- H-terminated Si(110) (one H per surface Si atom), etch step (*Si)(*SiH)2SiBr + HBr(g) → (*Si)(*SiH)SiBr2 + *SiH2 (HBr breaking the Si-Si chain bond), simulation box with 1.25 nm² in-plane area: r²SCAN+rVV10 (remark: not checked against measurements) initial-state adsorption energy E_ad (negative for binding) -0.21 eV, reaction energy ΔE_r (product relative to isolated reactants) 1.13 eV
- bare β-Si3N4(0001), etch step PF3(g) → F (on 1 Si) + PF2 (on 1 N and 1 Si) (PF3 breaking its P-F bond), 1.50 nm² cell: RPBE//r²SCAN+rVV10 (remark: not checked against measurements; the adsorbed state is a chemically bound adduct; the path starts from an adduct; the surface is metastable, as it has a lower form) initial-state adsorption energy E_ad (negative for binding) -0.74 eV
- clean (110) surface of InP, reaction TiCl4 → TiCl3* + Cl* (dissociative adsorption), slab model with a 1.47 nm² lateral cell: r²SCAN+rVV10 (remark: not checked against measurements) pre-reaction adsorption energy, negative when bound -1.24 eV, ΔE_rxn from the separated reactants to the product -1.29 eV
- α-cristobalite SiO2(101) with a single-silanol density of 4.9 nm⁻², reaction OH* + tBuOH → OtBu* + H2O (surface group's replacement), simulation box cross-sectional area: 1.63 nm2: HSE06-D3(BJ)//r²SCAN+rVV10 (remark: not checked against measurements) reactant E_ad (negative for exothermic adsorption) -0.94 eV, energy of reaction ΔE_r (reactants and products both separated) -0.17 eV, E_rxn at the preferred site among those considered (non-interacting reactants to non-interacting products) -0.25 eV, reaction energy from isolated reactants to adsorbed products (before desorption) -0.78 eV, ΔE for desorption of the volatile product 0.60 eV
- hydroxylated m-ZrO2(-111), OH_br density = 4.5 nm⁻² (br = bridging), reaction O-H* + Ta(NtBu)(NEt2)3 → O-Ta(NtBu)(NEt2)2* + HNEt2 (first ligand exchange), slab model with a 1.33 nm² lateral cell: RPBE//r²SCAN+rVV10 (remark: not checked against measurements) pre-reaction adsorption energy, negative when bound 2.04 eV, E_rxn (separated products vs. separated reactants) -0.08 eV, energy change from the separated reactants to the separated products, at the energetically preferred site found -0.11 eV, reaction energy from separated reactants to adsorbed products, before desorption 1.06 eV, energy cost of desorbing the gaseous product from the surface -1.14 eV
- H-covered GaN(000-1), reaction AlCl3(g) + H* → AlCl2* + HCl(g) (exchange with a surface group; the molecule's Cl atom bonds to the surface group's H atom, and the rest of the molecule stays on the surface) at a surface N atom, H on three top atoms in four, 1.05 nm² cell: RPBE//r²SCAN+rVV10 (remark: not checked against measurements) pre-reaction adsorption energy, negative when bound -2.18 eV, E_rxn (separated products vs. separated reactants) 0.09 eV
- H-terminated Ge(111) (one H per surface Ge atom), etch step (*Ge)GeH2Cl + HCl(g) → *GeH + GeH2Cl2(g) (HCl breaking the last Ge-Ge back bond), simulation box with 1.25 nm² in-plane area: HSE06-D3(BJ)//r²SCAN+rVV10 with a CCSD(T) cluster correction (remark: not checked against measurements) initial-state adsorption energy E_ad (negative for binding) -0.22 eV, energy of reaction for infinitely separated reactants and products 0.12 eV, reaction energy from separated reactants to adsorbed products -0.19 eV, energy required to desorb the volatile reaction product 0.31 eV
- fluorinated β-phase Ga2O3(010) with 11.6 F per square nanometre, ligand transfer F* + SiCl(CH3)3 → Cl* + SiF(CH3)3, which hands Cl to a top Ga atom (originally bonded to 3 F and 2 O), periodic surface cell, 1.37 nm² in area: r²SCAN+rVV10 (remark: not checked against measurements; the surface is metastable, as it has a lower form) binding energy of the reactant on the surface before reaction (negative if bound) -1.06 eV, reaction energy at infinite separation of both reactants and products -0.78 eV, reaction energy from the separated reactants to the adsorbed products, before desorption -1.73 eV, desorption energy of the gaseous reaction product 0.95 eV
- (100) surface of HfF4, ligand transfer F* + BCl3 → Cl* + BFCl2, which hands Cl to a top Hf atom (originally bonded to 6 F; already with 2 Cl in place of as many F), periodic surface cell, 1.52 nm² in area: ωB97M-V//r²SCAN+rVV10 (remark: not checked against measurements) binding energy of the reactant on the surface before reaction (negative if bound) -0.33 eV